{"formula": "HCOOH* → CHOH* + O* on Cp-precovered Rh(111) (1.3 Cp/nm²)", "case": "simulation cell of 1.57 nm² in the surface plane", "xc": "rev-vdW-DF2", "remark": "this method missed its lab check on clean surfaces' barriers; the clean surface's cell may differ in width", "ΔΔE_TS (covered − clean, each vs. gas phase) [eV]": -0.05}
{"formula": "reaction Ir(acac)(CO)2* → Ir(CO)2* + acac* on Ir(111) precovered with 5.6 CO per nm²", "case": "1.61 nm² cell, acac: acetylacetonate", "xc": "RPBE//rev-vdW-DF2", "remark": "DFT didn't follow the whole path; it binds differently on the clean surface", "ΔΔE_TS (covered − clean, each vs. gas phase) [eV]": 1.72}
{"formula": "reaction Ru(CH2CHCHCH2)(PhEt)* → Ru(CH2CHCHCH2)* + PhEt* on Ru(10-15) precovered with 5.9 CO per nm²", "case": "1.69 nm² cell, PhEt: ethylbenzene", "xc": "rev-vdW-DF2", "remark": "this method missed its lab check on clean surfaces' barriers; the clean surface's value is doubtful; the saddle is mainly another motion than the bond's breaking", "ΔΔE_TS (covered − clean, each vs. gas phase) [eV]": 0.46}